Computed values

Formula, Symmetry, System, Theory, Remark, Result
gaseous Rh(iPr-amd)(C2H4), -, "name: (N,N'-diisopropylacetamidinato)(ethylene)rhodium", ωB97X-D3(BJ), -, N–Rh–N angle 64 °
a-Ga-Zn-O (cation ratio Ga:Zn = 1:2), -, "Ga atom (bonded to 4 O; 3.54 Å from the defect) at an O vacancy holding one H (charge +1; as H on metal; the missing O was bonded to 1 Ga and 3 Zn; nearest metals Zn at 1.8 Å, Zn at 1.9 Å, Zn at 2.8 Å, Ga at 3.0 Å and Zn at 3.2 Å)", HSE06 on r²SCAN geometries, such values missed their lab check; a learned potential made the glass; includes a lasting rearrangement of the glass, NQCC C_Q for Ga-71 9.5 MHz
layered hexagonal (held flat) ZnO with Ca on 8.33% of the cation sites, -, "clamped to the wurtzite phase's (0001) plane at +1% biaxial strain, one quasi-random Zn44Ca4O48 cell", HSE06 on r²SCAN+rVV10 geometries, not checked against measurements, "energy difference from the wurtzite film, E − E_film(wurtzite) 206.4 meV per formula unit"
"silanol-terminated SiO₂ (α-cristobalite, (101) face) with 4.9 single ≡Si–OH sites per nm²", -, "C atom (in C10H16, which has no bond to the surface; bonded to 3 H and C; one of 5 alike) of reacted Sr(C5Me5)2 (split into C10H15Sr (on O) and C10H16 (with H from the slab, with no bond to the surface)), coverage 0.61 × 10¹⁴ cm⁻²", r²SCAN+rVV10, other products may be lower, bonded C–H distance 1.09 Å; carbon–carbon bond length 1.49 Å; Δz above the uppermost heavy atom of the adsorbate-free surface 4.7 Å
boron nitride, "F-43m, No. 216", "substitutional chromium on the boron site (Cr_B), charge +1, spin 1, about Td symmetry, nucleus: Cr with 4 N at 1.77 Å, part of the defect and with the most spin", r²SCAN on HSE06 geometries, "transition-metal guests' couplings missed their lab check; the orbital term is left out, and may be large; in a test radical the isotropic part was over 25% off the all-electron value", ⁵³Cr dipolar hyperfine coupling A_dip (A∥ = A_iso + 2A_dip) 0.00 MHz
"TiN(111), with a full layer of F in the places of the next N", -, "recoil ejection of F from the surface, F sitting 0.02 Å below the top atom, 3-fold coordinated to substrate Ti, kicked straight out along the normal, lateral cell area 0.93 nm², 0 K", r²SCAN molecular dynamics, not checked against measurements, critical recoil energy 6.92 eV; ratio of threshold recoil energy to frozen-atom removal energy 1.08
splitting of surface-bound AlH(CH₃)₂ into surface-bound Al(CH₃)₂ and H on the Al/Rh-terminated (110) face of RhAl already carrying 7.9 CH₃ adsorbates per square nanometer, -, 1.01 nm² surface supercell, rev-vdW-DF2, "this method missed its lab check on clean surfaces' barriers; the surface itself rearranges; the layer rearranges into a higher form than its reference, and a lower one may exist", reaction barrier measured from the adsorbed reactant 0.29 eV; E_TS − E(separately adsorbed products) 0.61 eV
tantalum disilicide, "P6₂22, No. 180", "phosphorus diffusing interstitially, phosphorus substitutes for and ejects a lattice silicon atom during migration, within the (001) plane, where diffusion is slowest", PBEsol + harmonic transition-state theory on rescaled r²SCAN geometries and vibrations, "not checked against measurements; one saddle of the network is mostly a move of host atoms, with an assumed prefactor; most of the impurity would be trapped at vacancies, so a measured diffusivity would be lower", log₁₀[D(100 °C)/(m² s⁻¹)] -15.8; log₁₀[D(400 °C)/(m² s⁻¹)] -11.5; log₁₀[D(800 °C)/(m² s⁻¹)] -9.6; apparent activation energy of the diffusion coefficient at 400 °C 0.71 eV; log₁₀ of the diffusivity prefactor in m²/s at 400 °C -6.2
PdSi, Pnma, "free-standing 0.93 nm diameter [001] nanowire, 28 atoms per repeat, as Pd14Si14", RPBE on rescaled r²SCAN geometries, this method missed its lab check on elements' work functions; partly reconstructed from the ideal cut, electron work function 4.33 eV
a-Ga-Zn-O (cation ratio Ga:Zn = 2:1), -, "Zn atom (bonded to 4 O; 3.86 Å from the defect) at an O vacancy (charge +2; the missing O was bonded to 3 Ga; nearest metals Ga at 2.0 Å, Ga at 2.5 Å, Ga at 3.1 Å, Ga at 3.5 Å and Ga at 3.5 Å)", r²SCAN, such values missed their lab check; a learned potential made the glass, ⁶⁷Zn C_Q 12.9 MHz; η_Q 0.40
"a-InGaZnO₄, initially bare, with O swapped for 2 F at 3.4 nm⁻²", -, "recoil ejection of GaF from the surface, kick along the outward normal to the group GaF as a whole with ligands that it shared with its neighbours, which has 2 Ga-O, 2 Ga-F and 1 F-Zn bonds to the surface and whose Ga lies 1.52 Å below the highest atom, 1.16 nm² cell at 0 K, one trajectory after a recoil of 14.89 eV, the departing fragment being the kicked atoms with any ligands that hung on them, less any that have broken away", r²SCAN molecular dynamics, a learned potential made the glass, sphere-projected magnetic moment of the leaving fragment at 9.38 fs 0.00 Bohr magnetons; sphere-projected magnetic moment of the leaving fragment at 20.16 fs 0.00 Bohr magnetons; sphere-projected magnetic moment of the leaving fragment at 32.39 fs 0.00 Bohr magnetons; sphere-projected magnetic moment of the leaving fragment at 45.83 fs 0.00 Bohr magnetons; sphere-projected magnetic moment of the leaving fragment at 61.88 fs 0.00 Bohr magnetons; sphere-projected magnetic moment of the leaving fragment at 83.93 fs 0.00 Bohr magnetons
Mo₃Al, "Pm-3n, No. 223", "substitutional vanadium on the aluminum site, chemical potentials bounded by the elemental phases or spontaneous vacancy formation, competing compounds not considered", optB86b-vdW on r²SCAN geometries, not checked against measurements, "defect formation energy of dissolved V, Mo-rich chemical potentials, bulk V reference 0.21 eV; defect formation energy of dissolved V, Al-rich chemical potentials, bulk V reference 1.12 eV"
gallium mononitride, -, "substitutional cadmium on the gallium site complexed with a vacancy on the nitrogen sublattice (Cd_Ga–V_N), charge +1, spin 1/2, about Cs symmetry, nucleus: Ga with 3 N at 1.89 to 1.90 Å, 3.18 Å from the atom with the most spin, mean of 2 alike", HSE, this charge is never the stable one; the isotropic part lacks core polarization, isotropic hyperfine parameter a(⁶⁹Ga) 52.1 MHz; axial hyperfine coupling constant b of ⁶⁹Ga (with A∥ = a + 2b) 28.2 MHz
4H-SiC, P63mc, "Mg on Si's site next to interstitial O, 4H polytype, charge -1, spin 1/2, on the quasi-cubic site of Si, about Cs symmetry, nucleus: Mg with 1 O at 1.94 Å and 4 C at 2.05 to 2.34 Å, part of the defect, 2.34 Å from the atom with the most spin", HSE, the isotropic part lacks core polarization, isotropic hyperfine constant a(²⁵Mg) 2.72 MHz; anisotropic ²⁵Mg hyperfine coupling constant b (A∥ = a + 2b) -0.34 MHz
the reaction CH2NH* → CHNH* + H* on Al-terminated Ni2Al3(10-11), -, -, r²SCAN+rVV10//rev-vdW-DF2, the same calculation in rev-vdW-DF2 missed its lab check, reaction barrier measured from the adsorbed reactant 0.80 eV; energy of the activated complex relative to the reactant in the gas phase -2.00 eV
zinc monoxide, -, "substitutional chromium on the zinc site (Cr_Zn), defect charge +2, spin moment 2 μ_B, concentration 1·10²⁰ cm⁻³, neglecting scattering by free electrons and holes", PBEsol (partly with r²SCAN force constants) + T-matrix and Boltzmann transport, the same calculation in r2SCAN missed its lab check on dopants that give free carriers; the defect's scattering is probably a little low; leaves out scattering by the defect's spin or reorientation, mean phonon-defect scattering rate τ⁻¹ at a frequency of 1.5 THz 1.3 ns⁻¹; mean phonon-defect scattering rate τ⁻¹ at a frequency of 2 THz 4.8 ns⁻¹; mean phonon-defect scattering rate τ⁻¹ at a frequency of 3 THz 48 ns⁻¹; mean phonon-defect scattering rate τ⁻¹ at a frequency of 4 THz 55 ns⁻¹